Calculated properties

We ran MACE-MPA-0 (machine-learned potential) on a neutral Pd-site vacancy (VPd) (next to 2 Au, 8 Pd and 2 Zn) in Pd6AuZn [P4/mmm] (32-atom host supercell, chemical potentials taken from the elemental phases) and found that its E_f is 1.10 eV. We ran vdW-DF2 on a neutral S interstitial in Pt5S3Se6Te [P3m1] (45-atom cell, from the pure elements) (remark: doubtful: it includes the strain energy of another functional's geometry) and found that its E_f is 2.43 eV.